Simulation summary

At the HSE06 level, a substitutional Ag impurity (Ag_Si) in elemental silicon (Si) (charge -1, spin 1, about C3v symmetry, nucleus: Si with 4 Si at 2.35 to 2.36 Å, 6.02 Å from the atom with the most spin, mean of 3 alike) (remark: the ground state is unsure) shows an integrated spin magnetization in the atom's Voronoi volume of 0.020 electrons, a s-orbital spin population in the atom's PAW sphere of 0.002 electrons, a PAW-sphere p spin population of the atom of 0.008 electrons and a Nd↑ − Nd↓ in the atom's PAW sphere of 0.001 electrons.